With DFT-r2SCAN, we obtain for the vacancy Frank partial in GaP [F-43m, #216] (Burgers vector 1/3⟨111⟩, line along ⟨110⟩, fault plane (111), core structure: 5/7 ring, with every atom fourfold, dipole array with cores 16 Å apart) (remark: not checked against measurements; the cell has little or no gap, so it may not be converged) a length of the most compressed Ga-P bond, P core of 2.27 Å, a maximum Ga–P bond length at the P core of 2.53 Å, a shortest P-P bond length at the P core of 2.15 Å and a largest P–P bond distance at the P core of 2.60 Å.